r2SCAN+rVV10 gives antipolar orthorhombic (Pbca) HfO2 doped with 9.38 cat.% Sr, charge-compensated by oxygen vacancies on 4.69% of the O sites (σ = 0, single SQS configuration, Hf29Sr3O61) an effective coordination number of Sr of 6.5, a mean bond length of Sr of 2.468 Å, an effective coordination number of Hf of 6.4, a mean bond length of Hf of 2.119 Å, an effective coordination number of O of 3.2 and a mean bond length of O of 2.124 Å.

r2SCAN+rVV10 gives monoclinic (P21/c) ZrO2 with Sr on 6.25% of the cation sites and compensating vacancies on 3.12% of the O sites (stress-free, one quasi-random Zr30Sr2O62 cell) an effective coordination number of Sr of 5.7, a mean bond length of Sr of 2.390 Å, an effective coordination number of Zr of 6.5, a mean bond length of Zr of 2.136 Å, an effective coordination number of O of 3.3 and a mean bond length of O of 2.143 Å.

r2SCAN+rVV10 predicts that Sr-doped, O-deficient tetragonal Hf0.5Zr0.5O2 (P42/nmc) with Sr on 3.12% of cation sites and compensating vacancies on 1.56% of O sites (on a (111) polar-phase template at +1% epitaxial strain, in its own energetically favored orientation, one Zr16Hf15SrO63 quasirandom configuration) (remark: the tetragonal cell is distorted, and is tetragonal only on average) has an effective coordination number of Sr of 7.4, a mean bond length of Sr of 2.486 Å, an effective coordination number of Hf of 6.5, a mean bond length of Hf of 2.133 Å, an effective coordination number of Zr of 6.5 and a mean bond length of Zr of 2.149 Å.

r2SCAN+rVV10 predicts that antipolar orthorhombic (Pbca) ZrO2 doped with 3.12 cat.% Sr, charge-compensated by oxygen vacancies on 1.56% of the O sites (σ = 0, single SQS configuration, Zr31SrO63) has an effective coordination number of Sr of 6.3, a mean bond length of Sr of 2.454 Å, an effective coordination number of Zr of 6.7, a mean bond length of Zr of 2.145 Å, an effective coordination number of O of 3.4 and a mean bond length of O of 2.145 Å.

r2SCAN+rVV10 predicts that polar orthorhombic (Pca21) HfO2 with Sr on 3.12% of the cation sites and compensating vacancies on 1.56% of the O sites (on a (111) polar-phase template at +2% epitaxial strain, in its own energetically favored orientation, one Hf31SrO63 quasirandom configuration) has an effective coordination number of Sr of 6.3, a mean bond length of Sr of 2.450 Å, an effective coordination number of Hf of 6.6, a mean bond length of Hf of 2.137 Å, an effective coordination number of O of 3.3 and a mean bond length of O of 2.139 Å.

r2SCAN+rVV10 gives polar orthorhombic (Pca21) HfO2 with Sr on 6.25% of the cation sites and compensating vacancies on 3.12% of the O sites ((001) film, equibiaxial strain 0%, one SQS realization, cell contents Hf30Sr2O62) an effective coordination number of Sr of 6.1, a mean bond length of Sr of 2.447 Å, an effective coordination number of Hf of 6.5, a mean bond length of Hf of 2.124 Å, an effective coordination number of O of 3.3 and a mean bond length of O of 2.127 Å.

r2SCAN+rVV10 predicts that antipolar orthorhombic (Pbca) Hf0.5Zr0.5O2 doped with 3.12 cat.% Sr, charge-compensated by oxygen vacancies on 1.56% of the O sites (σ = 0, single SQS configuration, Zr16Hf15SrO63) has an effective coordination number of Sr of 6.3, a mean bond length of Sr of 2.454 Å, an effective coordination number of Hf of 6.7, a mean bond length of Hf of 2.128 Å, an effective coordination number of Zr of 6.7 and a mean bond length of Zr of 2.146 Å.

r2SCAN+rVV10 predicts that Ba-substituted Ruddlesden-Popper Sr2TiO4 (4 Ba on Sr sites per 4 f.u.) (lowest-energy config. found, stress = 0, SG P4/nmm) (remark: not checked against measurements) has an effective coordination number of Sr of 8.5, a largest displacement of Sr from its ideal site of 0.07 Å, a mean bond length of Ti of 1.971 Å, a shortest bond of Ti of 1.955 Å, an effective coordination number of Ti of 6 and a largest displacement of Ti from its ideal site of 0.14 Å.

r2SCAN+rVV10 gives the monoclinic P21/c phase of ZrO2 with 3.12% of the O atoms removed for charge compensation and 6.25% of the cations replaced by Sr, layer by layer, in adjacent cation planes normal to the b axis of the ferroelectric phase (Zr30Sr2O62 cell at its equilibrium lattice parameters) an effective coordination number of Sr of 5.9, a mean bond length of Sr of 2.429 Å, an effective coordination number of Zr of 6.5, a mean bond length of Zr of 2.136 Å, an effective coordination number of O of 3.3 and a mean bond length of O of 2.141 Å.

r2SCAN+rVV10 gives polar orthorhombic (Pca21) Hf0.5Zr0.5O2 with Sr on 6.25% of the cation sites and compensating vacancies on 3.12% of the O sites (σ = 0, single SQS configuration, Hf15Zr15Sr2O62) an effective coordination number of Sr of 6.2, a mean bond length of Sr of 2.453 Å, an effective coordination number of Hf of 6.6, a mean bond length of Hf of 2.126 Å, an effective coordination number of Zr of 6.4 and a mean bond length of Zr of 2.138 Å.

r2SCAN+rVV10 gives polar orthorhombic (Pca21) ZrO2 with Sr on 3.12% of the cation sites and compensating vacancies on 1.56% of the O sites ((111) film, equibiaxial strain 0%, one SQS realization, cell contents Zr31SrO63) an effective coordination number of Sr of 6.3, a mean bond length of Sr of 2.444 Å, an effective coordination number of Zr of 6.6, a mean bond length of Zr of 2.143 Å, an effective coordination number of O of 3.3 and a mean bond length of O of 2.144 Å.

r2SCAN+rVV10 predicts that polar orthorhombic (Pca21) Hf0.5Zr0.5O2 with Sr on 9.38% of the cation sites and compensating vacancies on 4.69% of the O sites (σ = 0, single SQS configuration, Zr15Hf14Sr3O61) has an effective coordination number of Sr of 6.7, a mean bond length of Sr of 2.468 Å, an effective coordination number of Hf of 6.3, a mean bond length of Hf of 2.116 Å, an effective coordination number of Zr of 6.3 and a mean bond length of Zr of 2.135 Å.

r2SCAN+rVV10 gives rock-salt MgO with 4 Sr for Mg in 16 formula units (one quasi-random cell, stress-free, space group P1) (remark: not checked against measurements) an effective coordination number of Sr of 5.8, a largest displacement of Sr from its ideal site of 0.11 Å and a largest displacement of O from its ideal site of 0.37 Å.

r2SCAN+rVV10 gives perovskite SrTiO3 with 1 Ba for Sr in 4 formula units ((110) film at +2% biaxial strain, space group Pm) (remark: not checked against measurements; for one orientation of the dopants) an effective coordination number of Sr of 11.6, a largest displacement of Sr from its ideal site of 0.15 Å, a mean bond length of Ti of 1.950 Å, a shortest bond of Ti of 1.850 Å, an effective coordination number of Ti of 5.4 and a largest displacement of Ti from its ideal site of 0.19 Å.

r2SCAN+rVV10 gives monoclinic (P21/c) HfO2 with Sr on 3.12% of the cation sites and compensating vacancies on 1.56% of the O sites (stress-free, one quasi-random Hf31SrO63 cell) an effective coordination number of Sr of 5.6, a mean bond length of Sr of 2.388 Å, an effective coordination number of Hf of 6.6, a mean bond length of Hf of 2.123 Å, an effective coordination number of O of 3.4 and a mean bond length of O of 2.127 Å.

r2SCAN+rVV10 gives Ba-substituted perovskite SrTiO3 (3 Ba on Sr sites per 4 formula units) (lowest arrangement found, (110) film clamped to the lattice of SrRuO3, space group Pmm2) (remark: not checked against measurements; for one orientation of the dopants) an effective coordination number of Sr of 11.7, a largest displacement of Sr from its ideal site of 0.12 Å, a mean bond length of Ti of 1.951 Å, a shortest bond of Ti of 1.873 Å, an effective coordination number of Ti of 5.6 and a largest displacement of Ti from its ideal site of 0.15 Å.

r2SCAN+rVV10 predicts that Sr-alloyed rock-salt MgO containing 1 Sr in place of Mg per 16 formula units (stress-free, space group Im-3m) (remark: not checked against measurements) has an effective coordination number of Sr of 6, a largest displacement of Sr from its ideal site of 0.00 Å and a largest displacement of O from its ideal site of 0.17 Å.

r2SCAN+rVV10 predicts that Pb-substituted Ruddlesden-Popper Sr2TiO4 (4 Pb on Sr sites per 4 f.u.) (lowest-energy config. found, stress = 0, SG P21/m) (remark: not checked against measurements) has an effective coordination number of Sr of 8.3, a largest displacement of Sr from its ideal site of 0.08 Å, a mean bond length of Ti of 1.940 Å, a shortest bond of Ti of 1.815 Å, an effective coordination number of Ti of 5.4 and a largest displacement of Ti from its ideal site of 0.18 Å.

r2SCAN+rVV10 predicts that Sr-doped monoclinic HfO2 (P21/c) with Sr on 6.25% of cation sites and charge-compensating vacancies on 3.12% of O sites (σ = 0, single SQS configuration, Hf30Sr2O62) has an effective coordination number of Sr of 5.8, a mean bond length of Sr of 2.399 Å, an effective coordination number of Hf of 6.5, a mean bond length of Hf of 2.118 Å, an effective coordination number of O of 3.3 and a mean bond length of O of 2.125 Å.

r2SCAN+rVV10 gives Ca-substituted perovskite SrZrO3 (2 Ca on Sr sites per 8 formula units) (space group P21/m, single quasi-random configuration, relaxed stress-free cell) (remark: not checked against measurements) an effective coordination number of Sr of 7.5, a largest displacement of Sr from its ideal site of 0.23 Å, a mean bond length of Zr of 2.098 Å, a shortest bond of Zr of 2.076 Å, an effective coordination number of Zr of 6 and a largest displacement of Zr from its ideal site of 0.04 Å.